VOTe (Cmmm), (100) surface, 12.8 Å film; DFT (PBE); surface energy per unit area 0.16 J m⁻²
HgTe (F-43m), (110) surface, 9.2 Å film; PW91 (remark: doubtful: it includes the strain energy of another functional's geometry); surface energy per unit area 0.09 J m⁻²